PBE0-D3(BJ)//ωB97X-D3(BJ) predicts that dissociative ionization of gaseous Si(NH2)4 by electron impact to give Si(NH2)3 + NH2⁺ + 2 e⁻ (remark: not checked against measurements) has a reaction threshold energy from thermochemistry at 0 K of 15.74 eV.

PBEsol ΔSCF on r2SCAN+rVV10 geometries gives an Al atom (in C4H10AlO; bonded to O and C, and to Si of the surface) of the adsorbed product of the step Si-H* + AlMe2(OiPr) → Si-AlMe(OiPr)* + CH4 on Si(100)-(2×1):H with H–Si–Si–H dimers (θ = 0.85 nm⁻²) (remark: not checked against measurements; the product may have lower forms) a relative Al 2p3/2 binding energy (zero at Al bonded to O and 2 C in gas-phase Me2AlOiPr) of -1.28 eV.

r2SCAN-D4//PBE0-D3(BJ) gives the gas-phase reaction SnH3Et → SnH4 + C2H4 (remark: not checked against measurements) a molar enthalpy of reaction, Δ_rH_m, at 298 K of 108.3 kJ/mol.

r2SCAN+rVV10 predicts that the band of the C-H stretch of CH3 bonded to N (the lower in wavenumber of 2 such; 2 modes per cell) at the reacting site before the step NMe2* + H* → HNMe2 (earlier: HNMe2 dissociates at a bond to H) on pristine Ru(0001) (slab model with a cell area of 1.0 nm²) (remark: such values missed their lab check in r2SCAN+rVV10) has a lowest harmonic frequency in the band of 2786 cm-1 and a max. harmonic freq. in the band of 2806 cm-1.